HSE06 on r²SCAN geometries predicts that an O atom (bonded to 2 In and 2 Zn at 1.95 to 2.26 Å) in amorphous InGaZnO4 of low density (5.24 g/cm³) (defect-free, quenched sample 8) (remark: such values missed their lab check; a learned potential made the glass) has a nuclear quadrupole coupling constant C_Q of ¹⁷O of -1.53 MHz.